First-principles data

When BePt7(SO4)8 in P-1 is calculated with HSE06 hybrid DFT, the magnetic moment is 0.00 μB/atom.

We ran r2SCAN meta-GGA on Gd8Ga7BO24 in P-1 and found that its shear modulus is 76 GPa and its Young's modulus is 194 GPa.

When trechmannite AgAsS2 is calculated with QSGW with the vertex, the band gap by QSGW with the vertex is 2.63 eV and the least direct gap by QSGW with the vertex is 2.76 eV. Measurements on AgAsS2 (phase not stated) find a band gap of 2.08 eV (295 K, indirect, polarization perpendicular to crystal axis, indirect absorption edge) and a smallest direct gap of 2.14 eV (293 K, photoconductivity spectral maximum).

We ran DD-r2SCANH with spin-orbit coupling on ZnAlAsSe in R3m and found that its calculated band gap is 2.64 eV.

We ran r2SCAN+rVV10 on InAlSb2 (indium aluminum antimonide) in P-4m2 and found that its density is 5.04 g/cm³, its energy above competing phases is 8 meV/atom and its cohesive energy is 3.21 eV/atom.

We ran HSE06 hybrid DFT on Pb2Mn3O8 (lead manganese oxide) in C2/m and found that its calculated band gap is 2.19 eV.

When LaSeS5 in P1 is calculated with r2SCAN+rVV10, the magnetic moment is 0.00 μB/atom.

We ran r2SCAN meta-GGA on the (10-12) surface of Sc2SbTe in P63/mmc and found that its surface energy is 0.83 J/m2.

When the (001) facet of Fe6CoSi (iron cobalt silicide) in P4/mmm (slab: large) is calculated with r2SCAN meta-GGA, the adsorption energy of N by r2SCAN is -1.63 eV.

We ran r2SCAN+U on Mn2FeTaO6 (manganese iron tantalum oxide) in R3 and found that its shear modulus is 64 GPa and its Young's modulus is 171 GPa.

When Ti10Ge3As3 in P-62m is calculated with r2SCAN+rVV10, the shear modulus is 65 GPa and the Young's modulus is 168 GPa.

When F_{i} in Mg2CdSe3 (magnesium cadmium selenide) in Cc is calculated with the study of a defect (r2SCAN+rVV10, against HSE06's band edges), the defect's formation energy in mid-gap, under the growth that favours it is 0.85 eV and the interstitial's formation energy in mid-gap, from its element is -3.52 eV.

We ran r2SCAN meta-GGA on chalcopyrite MgSiAs2 in I-42d and found that its density is 3.60 g/cm³, its energy above competing phases is -21 meV/atom and its cohesive energy is 3.45 eV/atom.

When the (102) facet of In3GaSb4 (indium gallium antimonide) in I-42m is calculated with r2SCAN meta-GGA (remark: on (102), O next to In, H to Sb), the barrier to splitting adsorbed H2O in r2SCAN is 1.21 eV, the barrier to splitting gaseous H2O in r2SCAN is 0.54 eV, the energy of H2O's fragments side by side in r2SCAN is 0.18 eV and the transition-state energy for splitting H2O in r2SCAN is 0.536 eV.

We ran r2SCAN+U on Li4Co3Mn(PO4)4 in Pm and found that its energy of a vacancy of O in a face is 4.41 eV.

We ran RPA, on RPBE's structures on the (10-14) surface of Hf2CN in R-3m (sites: 1) and found that its adsorption energy of H in the RPA is 0.19 eV.